DFT-r2SCAN gives monoclinic CsHSO4 a conduction-band density-of-states effective mass of 0.50 m_e, an effective conduction band density of states (300 K) of 8.8e+18 cm⁻³, an energy distance from the lowest conduction band to the next of 1.35 eV, an effective mass (holes) of 39 m_e, an effective hole mass for density of states calculations of 20 m_e and a VB effective density of states at 300 K of 2.3e+21 cm⁻³.

r2SCAN+rVV10 predicts that Ag2 Au1 Br6 In1 in R3 has a conduction-band density-of-states effective mass of 0.28 m_e, an effective conduction band density of states (300 K) of 3.7e+18 cm⁻³, an energy distance from the lowest conduction band to the next of 1.59 eV, an effective mass (holes) of 1.2 m_e, an effective hole mass for density of states calculations of 3.3 m_e and a VB effective density of states at 300 K of 1.5e+20 cm⁻³.

r2SCAN+U predicts that B4 O12 Sr1 V3 in P1 has a conduction-band density-of-states effective mass of 10 m_e, an effective conduction band density of states (300 K) of 8.4e+20 cm⁻³, an energy offset of the next same-spin conduction band of 0.63 eV, an opposite-spin CB edge relative to the overall CB minimum of 1.76 eV, an effective mass (holes) of 7.0 m_e and an effective hole mass for density of states calculations of 6.3 m_e.

r2SCAN+U predicts that MnF3 in C2/c has a conduction-band density-of-states effective mass of 1.6 m_e, an effective conduction band density of states (300 K) of 5.2e+19 cm⁻³, an energy offset of the next same-spin conduction band of 1.52 eV, an opposite-spin CB edge relative to the overall CB minimum of 2.69 eV, an effective mass (holes) of 2.6 m_e and an effective hole mass for density of states calculations of 3.4 m_e.

DFT-r2SCAN gives As1 Cu1 F6 in P-31c a conduction-band density-of-states effective mass of 0.57 m_e, an effective conduction band density of states (300 K) of 1.1e+19 cm⁻³, an energy distance from the lowest conduction band to the next of 1.21 eV, an effective mass (holes) of 14 m_e, an effective hole mass for density of states calculations of 26 m_e and a VB effective density of states at 300 K of 3.2e+21 cm⁻³.

r2SCAN+rVV10 predicts that Cs1 S2 Se1 Si1 Tl1 in C2/m has a conduction-band density-of-states effective mass of 1.7 m_e, an effective conduction band density of states (300 K) of 5.8e+19 cm⁻³, an energy distance from the lowest conduction band to the next of 0.81 eV, an effective mass (holes) of 1.4 m_e, an effective hole mass for density of states calculations of 4.0 m_e and a VB effective density of states at 300 K of 2e+20 cm⁻³.

r2SCAN+U gives As1 C1 Fe1 Li2 O7 in P21/m a conduction-band density-of-states effective mass of 14 m_e, an effective conduction band density of states (300 K) of 1.2e+21 cm⁻³, an energy offset of the next same-spin conduction band of 0.00 eV, an effective mass (holes) of 33 m_e, an effective hole mass for density of states calculations of 15 m_e and a VB effective density of states at 300 K of 1.4e+21 cm⁻³.

r2SCAN+rVV10 gives Ag1 Bi1 Fr2 I6 in Fm-3m a conduction-band density-of-states effective mass of 0.56 m_e, an effective conduction band density of states (300 K) of 1e+19 cm⁻³, an energy distance from the lowest conduction band to the next of 2.27 eV, an effective mass (holes) of 0.38 m_e, an effective hole mass for density of states calculations of 1.1 m_e and a VB effective density of states at 300 K of 2.9e+19 cm⁻³.

r2SCAN+rVV10 gives H16 N4 O7 P2 in C2/c a conduction-band density-of-states effective mass of 0.52 m_e, an effective conduction band density of states (300 K) of 9.5e+18 cm⁻³, an energy distance from the lowest conduction band to the next of 0.81 eV, an effective mass (holes) of 20 m_e, an effective hole mass for density of states calculations of 22 m_e and a VB effective density of states at 300 K of 2.6e+21 cm⁻³.

r2SCAN+rVV10 gives I4 In1 Na1 O12 in P21/c a conduction-band density-of-states effective mass of 3.7 m_e, an effective conduction band density of states (300 K) of 1.8e+20 cm⁻³, an energy distance from the lowest conduction band to the next of 0.06 eV, an effective mass (holes) of 2.5 m_e, an effective hole mass for density of states calculations of 2.6 m_e and a VB effective density of states at 300 K of 1.1e+20 cm⁻³.

DFT-r2SCAN predicts that Ba2TmAg5S6 in C2/m has a conduction-band density-of-states effective mass of 0.58 m_e, an effective conduction band density of states (300 K) of 1.1e+19 cm⁻³, an energy distance from the lowest conduction band to the next of 0.61 eV, an effective mass (holes) of 1.1 m_e, an effective hole mass for density of states calculations of 1.1 m_e and a VB effective density of states at 300 K of 3e+19 cm⁻³.

r2SCAN+rVV10 predicts that H1 P1 Rb1 in P1 has a conduction-band density-of-states effective mass of 0.84 m_e, an effective conduction band density of states (300 K) of 1.9e+19 cm⁻³, an energy distance from the lowest conduction band to the next of 0.91 eV, an effective mass (holes) of 2.6 m_e, an effective hole mass for density of states calculations of 2.9 m_e and a VB effective density of states at 300 K of 1.3e+20 cm⁻³.